formula & space group & system & method & remark & migration barrier for O by vacancies along the easiest path, by HSE06 [eV] \\
\hline
SrLaHfTaO7 & Imma, #74 & ion: O, by: vacancy, directions: 1 & a search for hops corrected in HSE06 (with a learned potential, which alone relaxed some or all structures) & here with no correction for the supercell's size & 0.97 \\
gamma-LiFeO$_2$ & - & ion: O, by: vacancy, directions: 1 & a search for hops corrected in HSE06 (with a learned potential, which alone relaxed some or all structures) & here with no correction for the supercell's size & 0.61 \\
ZnNi$_4$O$_8$ & R-3m & - & HSE06 (on a learned potential's structures, which DFT didn't relax again where its forces were small, with any size correction from that potential's own relaxations, and in HSE06's lattice) & - & 2.38 \\
MoTeO$_6$ & P2$_1$ & ion: O, by: vacancy, directions: 1 & a search for hops corrected in HSE06 (with a learned potential, which alone relaxed some or all structures) & here with no correction for the supercell's size & 0.54 \\
FeTi2TaO8 & Pmma & ion: O, by: vacancy, directions: 1 & a search for hops corrected in HSE06 (with a learned potential, which alone relaxed some or all structures) & here with no correction for the supercell's size & 0.19 \\
WMoO$_6$ & P2$_1$ & ion: O, by: vacancy, directions: 1 & a search for hops corrected in HSE06 (with a learned potential, which alone relaxed some or all structures) & here with no correction for the supercell's size & 0.24 \\